compound, symmetry, system, method, double acceptor level (1−/2−) above E_v [eV], double acceptor level (1−/2−) below E_c [eV]
Ge2 Mg1 O5, P-1, Mg-site vacancy (VMg), r2SCAN with HSE06 band edges, 2.07, 2.59